Within SevenNet-l3i5 (machine-learned potential), ordered HgS0.2Te0.8 [R3m] is found to have a mean atomic volume of 34.9 Å³ per atom.
ordered CdSe0.5Te0.5 [R3m] was studied in Stillinger-Weber (force field), where its mean atomic volume equals 30.7 Å³ per atom.
TaW2Mo2C5 [P3m1] (P3m1 order with 17% unlike pairs) was studied in PBEsol, where its mean atomic volume equals 10.4 Å³ per atom.
Within PET-OMat-S (machine-learned potential), Ta2NbMoCo8 [P3m1] (+0.8% biaxial strain in the (0001) plane) is found to have an E(ε) − E(0) of 2.008 meV per atom and a direction-averaged in-plane stress σ_ip (positive for tension) of 3.150 GPa.